DFT results

AM05 predicts that the (110) surface of YSc2N3 (I4/mmm) (9.3 Å film) has a specific surface energy of 1.09 J/m2. DFT (PBEsol) predicts that an YAl2N3(110) slab (Cmc21) (10.0 Å film) has a specific surface energy of 1.76 J/m2. WC gives a manganese(110) slab (Fm-3m) (8.7 Å film) (remark: doubtful: it includes the strain energy of another functional's geometry) a specific surface energy of 3.32 J/m2. DFT (PBE) predicts that the (0001) surface of dhcp Co (P63/mmc) (4.0 Å film) has a specific surface energy of 2.05 J/m2. In the lab, Co (phase not stated) shows a mean surface energy of 2.282 J/m² (high temperature, printed temperature unit doubtful). PBE+D3(BJ) predicts that the (11-20) surface of wurtzite CdTe (P63mc) (7.0 Å film) (remark: doubtful: it includes the strain energy of another functional's geometry) has a specific surface energy of 0.41 J/m2. MACE-MPA-0 (machine-learned potential) predicts that an In2AlP2Sb(010) slab (Imm2) (10.6 Å film) has a specific surface energy of 0.54 J/m2. PET-OMat-S (machine-learned potential) gives the (100) surface of LiSnSb (Cmc21) (8.5 Å film) a specific surface energy of 0.26 J/m2. RPBE gives a BaSeS3(001) slab (P21/m) (13.6 Å film) (remark: doubtful: it includes the strain energy of another functional's geometry) a specific surface energy of 0.01 J/m2. DFT (LDA) gives the (110) surface of HfTiO4 (Pmc21) (7.1 Å film) (remark: doubtful: it includes the strain energy of another functional's geometry) a specific surface energy of 0.59 J/m2. DFT (PBE) gives the (100) surface of Si3C2Ge (I-4m2) (9.8 Å film) a specific surface energy of 0.96 J/m2. DFT (r2SCAN) predicts that a BaPtSb(11-20) slab (P-6m2) (9.2 Å film) (remark: doubtful: it includes the strain energy of another functional's geometry) has a specific surface energy of 0.76 J/m2. DFT (PBE) predicts that an ordered Mg0.5Cd0.5Te(11-20) slab (P3m1) (7.0 Å film) has a specific surface energy of 0.25 J/m2. DFT (r2SCAN) predicts that a hafnium silicon selenide(100) slab (P4/nmm) (5.3 Å film) (remark: doubtful: it includes the strain energy of another functional's geometry) has a specific surface energy of 1.99 J/m2. PET-OMAD-S (machine-learned potential) predicts that a TaVC2(110) slab (P4/mmm) (10.8 Å film) has a specific surface energy of 1.42 J/m2. RPBE predicts that a hcp iridium(0001) slab (20.0 Å film) (remark: doubtful: it includes the strain energy of another functional's geometry) has a specific surface energy of 1.93 J/m2. rev-vdW-DF2 predicts that the (10-10) surface of Ti (P6/mmm) (6.6 Å film) (remark: doubtful: it includes the strain energy of another functional's geometry) has a specific surface energy of 2.63 J/m2. In the lab, Ti (phase not stated) shows a mean surface energy of 1.7 J/m² (high temperature, printed temperature unit doubtful). DFT (PBEsol) predicts that a ScTaC2(11-20) slab (R-3m) (7.9 Å film) has a specific surface energy of 3.44 J/m2. rigid-ion Morse (force field) predicts that a germania(001) slab (I41/amd) (6.8 Å film) has a specific surface energy of 1.63 J/m2. SevenNet-l3i5 (machine-learned potential) gives an ordered Ge0.5Si0.5O2(100) slab (P-421m) (8.6 Å film) a specific surface energy of 0.91 J/m2. DFT (PBEsol) predicts that a β-manganese dioxide(100) slab (4.5 Å film) (remark: not the ground state; doubtful: it includes the strain energy of another functional's geometry) has a specific surface energy of 1.04 J/m2. MACE-MPA-0 (machine-learned potential) predicts that a TaNiB2(001) slab (Pnma) (8.1 Å film) has a specific surface energy of 2.95 J/m2. DFT (r2SCAN) predicts that a magnesium telluride(110) slab (Fm-3m) (16.7 Å film) has a specific surface energy of 0.54 J/m2. PET-OMat-S (machine-learned potential) predicts that a CoNi2(100) slab (C2/m) (6.0 Å film) has a specific surface energy of 2.17 J/m2. DFT (LDA) gives a zinc-blende gallium arsenide(110) slab (10.2 Å film) (remark: doubtful: it includes the strain energy of another functional's geometry) a specific surface energy of 0.79 J/m2. When it is measured, the surface energy is 0.76 J/m² ((110) face, fracture surface energy). SevenNet-l3i5 (machine-learned potential) predicts that the (010) surface of TiWAl4 (Amm2) (5.7 Å film) has a specific surface energy of 1.96 J/m2. DFT (PBE) predicts that the (001) surface of W3GeSi5 (C2) (19.9 Å film) (remark: doubtful: it includes the strain energy of another functional's geometry) has a specific surface energy of 1.92 J/m2. PBE+D3(BJ) predicts that an orthorhombic copper germanium selenide(100) slab (4.0 Å film) (remark: doubtful: it includes the strain energy of another functional's geometry) has a specific surface energy of 0.49 J/m2. DFT (PBE) gives a tin disulfide(110) slab (I-42d) (12.2 Å film) (remark: doubtful: it includes the strain energy of another functional's geometry) a specific surface energy of 0.51 J/m2. DFT (PBE) predicts that the (010) surface of TiTaW2 (Cmm2) (9.0 Å film) (remark: doubtful: it includes the strain energy of another functional's geometry) has a specific surface energy of 2.57 J/m2. DFT (PBE) gives an alpha-lithium aluminum oxide(11-20) slab (7.0 Å film) a specific surface energy of 2.01 J/m2. DFT (r2SCAN) gives a zinc-blende aluminum nitride(110) slab (15.5 Å film) a specific surface energy of 2.54 J/m2. DFT (PBEsol) predicts that a rock-salt hafnium nitride(001) slab (Fm-3m) (13.5 Å film) has a specific surface energy of 1.68 J/m2.